At the r2SCAN level, CePd2Al8 in C2/m shows a Vzz(Pd) of 1.55 ×10²¹ V/m², a palladium electric field gradient (EFG) asymmetry parameter of 0.68, an absolute value of eQV_zz/h at the palladium nucleus of 24.8 MHz and a frequency of the uppermost Pd NQR line of 6.92 MHz.